Computed values

Compound; Symmetry; System; Functional; Result
Ag₂MgSiS₄; I4̄2m, tetragonal; (100) facet, film 11.0 angstroms in thickness; HSE06; calculated smallest direct gap 2.762 eV
Pb4S2SeTe; R-3m; (10-10) surface, 5.0 Å film; HSE12; calculated smallest direct gap 1.642 eV
Al₂Nb₃; P4/mbm, tetragonal; (100) facet, film 17.4 angstroms in thickness; HSE12s; calculated band gap 0.00 eV
Al₆AsSb₅; C2, monoclinic; (100) facet, film 19.3 angstroms in thickness; mBEEF; ionization potential 5.38 eV
Zr₂CaSrN₄; Imma, orthorhombic; -; LDA; calculated band gap 0.00 eV
NiSn2; Pnma; (010) surface, 4.0 Å film; HSE06; calculated band gap 0.00 eV
CuBO2; I-42d; (110) surface, 6.1 Å film; HSE06; electron affinity 2.73 eV
Al₂GaPSb₂; P3m1, trigonal; -; HSE06; "calculated widest gap near the Fermi level 0.367 eV; calculated gap between filled and empty levels 0.367 eV"